Calculated properties

## orthorhombic AlCdSbTe (Pmn2₁, #31)
r2SCAN+rVV10, averaged at 300 K results
average hole effective mass: 0.39 mₑ

## monoclinic Li₂BeSiO₄ (lithium beryllium silicate) (Pc, #7)
r2SCAN+rVV10, averaged at 300 K results
average hole effective mass: 3.53 mₑ

## Mg2ZnO3 (Immm)
r2SCAN, averaged at 300 K, over all directions results
average hole effective mass: 2.07 mₑ

## tetragonal InCd₂CuS₄ (I4̄2m, #121)
r2SCAN, averaged at 300 K, over all directions results
average hole effective mass: 1.25 mₑ